IrCuCd4Al2 (R3m) by PBEsol -> density of states within about 0.2 eV of the Fermi level 0.375 states/eV per atom